Formula & Space group & Theory & SOC-corrected r2SCAN band gap [eV] \\
\hline
Cs2GeI2Cl4 & I4/mmm & r²SCAN + SOC & 0.75 \\
ordered ZnSnAs$_{1.5}$P$_{0.5}$ & C2 & r²SCAN + SOC & 0.52 \\
C$_2$H$_{10}$Li$_2$N$_2$O$_8$S$_2$ & C2/c & r²SCAN + SOC & 6.58 \\
Au2SCl2 & P-1 & r²SCAN + SOC & 0.27 \\
CdLi$_2$O$_8$W$_2$ & P$\bar{1}$ & r²SCAN + SOC & 3.56 \\
C$_{20}$H$_{14}$I$_2$N$_4$O$_2$ & P$\bar{1}$ & r²SCAN + SOC & 2.26 \\
Fr2NaAcCl6 & Fm-3m & r²SCAN + SOC & 5.66 \\
Na2ZnSi2O6 & Fdd2 & r²SCAN + SOC & 4.60 \\
As$_2$Li$_3$Lu & P$\bar{3}$m1 & r²SCAN + SOC & 0.42 \\
C5H5Br5 & P21/c & r²SCAN + SOC & 3.84 \\
AgBr$_6$Fr$_2$In & Fm$\bar{3}$m & r²SCAN + SOC & 0.70 \\
H$_4$MgNiYb & P2$_1$3 & r²SCAN + SOC & 0.38 \\